triclinic Ge$_{4}$SeS$_{3}$ (No. 2), As replacing S (AsS), an ordered alloy, on the 2i site with 3 Ge neighbours at a mean 2.44 Å | r2SCAN+rVV10 | Bader charge of the As atom (defect charge +1) -0.24 e | Bader charge of the As atom (defect charge -1) -0.62 e
clean GaN(11-20) surface, neutral As atom on N's site, 1.14 nm² cell | r2SCAN+rVV10 | Bader charge of the As atom (in the top atomic layer) -0.69 e | Bader charge of the As atom (in the second atomic layer) -0.96 e | Bader charge of the As atom (in the third atomic layer) -1.05 e | Bader charge of the As atom (in the fourth atomic layer) -1.01 e | Bader charge of the As atom (in the fifth atomic layer) -1.02 e